First-principles data

With r2SCAN on r2SCAN+rVV10 geometries, we obtain for a surface Zr atom (bonded to 6 O, and to O of the adsorbate; 1.7 Å below the adsorbate-free surface's top heavy atom) beside reacted CF3COOH (split into C2F3O2 (on Zr) and H (on O)) on hydroxyl-covered monoclinic ZrO₂(-111) with a bridging OH density of 4.5 × 10¹⁴ cm⁻² (coverage 0.75 per nm²) (remark: other products may be lower) a ground-state q_Bader(Zr) of 2.66 e and a Bader charge on Zr in the core-hole state, including the charge of the hole of 2.71 e.